DFT results

Crystal & System & Method & Remark & Result \\
\hline
Si(100)-(2×1), with one H on each dimer atom & etch step Br2(g) → Br (on a further Si and a further Si) + Br (on a further Si), with the surface's Si-Si parted (the first reaction of Br2 near the Si-Si back bond of (*Si)2SiBr2; once the site has reacted with 1 HBr), 1.18 nm² cell & RPBE//r2SCAN+rVV10 & not checked against measurements & E$_{ads}$ of the reactant (negative if bound) 0.12 eV; product energy minus the sum of the isolated reactant energies 0.60 eV \\
non-crystalline SiO$_2$ bearing 4.1 fluorine atoms per nm² & etch step (*O)SiF3 + NF3(g) → *ONF2 + SiF4(g) (NF3 breaking the last Si-O back bond; once the site has reacted with 1 HF), initial coordination shell of the reacting Si: 3 F at 1.56, 1.57 and 1.57 Å plus 1 O at 1.61 Å, scissile bond 1.61 Å, supercell area 1.45 nm² & rev-vdW-DF2//r2SCAN+rVV10 & not checked against measurements; one patch of a glass that a learned potential made; one site of one small amorphous model; the surface is metastable, as it has a lower form & E$_{ads}$ of the reactant (negative if bound) -0.13 eV; ΣE(isolated products) − ΣE(isolated reactants) -0.19 eV; E(separated products) − E(separated reactants) at the best site found -0.37 eV; E(adsorbed products) − E(separated reactants) -0.42 eV \\
β-Si3N4(0001) with 6.0 NH2 and 6.0 NH per nm² & reaction Si-N-H* + TaCl5 → Si-N-TaCl4* + HCl (next cycle's ligand exchange; following N-H* + SiCl4 → N-SiCl3* + HCl and then N-SiCl3* + NH3 → N-SiCl2(NH2)* + HCl and then N-SiCl2(NH2)* + NH3 → N-SiCl(NH2)2* + HCl and then N-SiCl(NH2)2* + NH3 → N-Si(NH2)3* + HCl; the grafted Si is bonded to one NH of the surface), 1.50 nm² cell & rev-vdW-DF2//r2SCAN+rVV10 & not checked against measurements & E$_{ads}$ before reaction (negative = bound) -1.68 eV; final-state energy with the by-product desorbed, referenced to the isolated reactants -0.59 eV; reaction energy at the best site found, after byproduct desorption and relative to the separated reactants -0.71 eV; ΔE$_{rxn}$ from separated reactants to products still adsorbed on the surface -0.93 eV; ΔE$_{des}$ (gaseous product) 0.34 eV \\
Ge(111), with one H on each top Ge atom & etch step F2(g) → F (on a further Ge) + F (on the site's neighbour Ge and the site's own Ge), with the surface's Ge-Ge (the named bond) parted (the first reaction of F2 near the Ge-Ge back bond of (*Ge)2GeF2; once the site has reacted with 1 HF), 1.25 nm² cell & r2SCAN+rVV10 & not checked against measurements & E$_{ads}$ of the reactant (negative if bound) -0.16 eV; product energy minus the sum of the isolated reactant energies -4.56 eV \\
Si0.5Ge0.5(100)-(2×1), with one Cl on each dimer atom & etch step (*Ge)(*Si)SiCl2 + Cl2(g) → (*Ge)SiCl3 + *SiCl (Cl2 breaking the Si-Si back bond; once the site has reacted with 1 Cl2), 1.22 nm² cell & RPBE//r2SCAN+rVV10 & not checked against measurements; includes the strain of a crowded layer; one random arrangement of the alloy & reactant adsorption energy before reaction (negative means binding) 0.10 eV; reaction energy with the separated reactants as the zero of energy -1.49 eV \\